orthorhombic zirconium titanium tantalum silicide Zr3TiTa4Si4 in Amm2 by r2SCAN -> ΔE_f -0.70 eV/atom
Cr2Mn3Al in P4/mmm by r2SCAN -> ΔE_f 0.12 eV/atom
tetragonal GeMgS4Zn in I-4 by SevenNet-l3i5 (machine-learned potential) -> ΔE_f -0.75 eV/atom
monoclinic Cd3HgS3Te in Cm by LDA -> ΔE_f -0.53 eV/atom
hexagonal hafnium platinum silicide HfPtSi in P63mc by r2SCAN -> ΔE_f -1.07 eV/atom
orthorhombic hafnium tantalum boride HfTaB4 in Pmmm by WC -> ΔE_f -0.88 eV/atom
ScV3O4Cl4 in Fmm2 by r2SCAN+D3(BJ) -> ΔE_f -2.49 eV/atom
Sr4Bi2O in I4/mmm by LDA -> ΔE_f -1.65 eV/atom
monoclinic Ag2GeHgSTe3 in Cm by MACE-MPA-0 (machine-learned potential) -> ΔE_f -0.15 eV/atom
LaAuInGa2 in Imm2 by PET-OMAD-S (machine-learned potential) -> ΔE_f -0.60 eV/atom
rhombohedral C4Si3Ti in R3m by mBEEF -> ΔE_f -0.26 eV/atom
Li2SiS3 in Cmc21 by MACE-MPA-0 (machine-learned potential) -> ΔE_f -1.06 eV/atom
tetragonal SrMgAu2Sn intermetallic in I-4m2 by PBEsol -> ΔE_f -0.63 eV/atom
trigonal cesium lutetium selenide CsLuSe2 in P-3m1 by PBEsol -> ΔE_f -1.65 eV/atom
trigonal Se4Te2VW2 in P3m1 by HSE06 (remark: doubtful: it includes the strain energy of another functional's geometry) -> ΔE_f -0.53 eV/atom
Zr3CuPd2Al3 in P-62m by SevenNet-0 (machine-learned potential) (remark: doubtful: it relaxed to a cell whose proportions differ from the given one's by over 8%) -> ΔE_f -0.66 eV/atom
trigonal CCa2F2N2 in P-3m1 by revTPSS -> ΔE_f -2.20 eV/atom
monoclinic BiMg2P3Si2 in C2 by PET-OMat-S (machine-learned potential) -> ΔE_f -0.24 eV/atom
orthorhombic GeMg2O4 in Cmc21 by r2SCAN+D3(BJ) (remark: doubtful: it includes the strain energy of another functional's geometry) -> ΔE_f -2.52 eV/atom
orthorhombic AlGeNb2Si in Imm2 by PET-OMat-S (machine-learned potential) -> ΔE_f -0.30 eV/atom
monoclinic Ir3Na3S5Se in Cm by PBEsol -> ΔE_f -0.71 eV/atom
trigonal rhodium aluminum silicide Rh2AlSi2 in P-3m1 by OFR2 -> ΔE_f -0.67 eV/atom
rhombohedral tin iridium fluoride SnIrF6 in R-3 by LDA (remark: doubtful: it includes the strain energy of another functional's geometry) -> ΔE_f -1.94 eV/atom
hexagonal tantalum vanadium nitride Ta2VN3 in P63/mmc by HSE06 -> ΔE_f -1.00 eV/atom